{"formula": "CdHgZn4Te6", "sg": "No. 156", "xc": "LDA", "remark": "doubtful: it includes the strain energy of another functional's geometry", "energy of formation [eV per atom]": -0.3}
{"formula": "YZr4Mn5", "sg": "No. 123", "xc": "PBEsol", "energy of formation [eV per atom]": 0.0}